Simulation summary

Formula  Symmetry  Method  Remark  Formation energy [eV per atom]  experiment
VTi$_{2}$Hf$_{2}$N$_{5}$  I4mm  DFT (PBE)  doubtful: it includes the strain energy of another functional's geometry  -1.74  -
wurtzite GaN  P63mc  PBE+D3  doubtful: it includes the strain energy of another functional's geometry  -0.67  formation enthalpy = -37.7 kcal/mol (standard heat of formation extracted from N2 equilibrium pressure curve, equilibrium N2 pressure)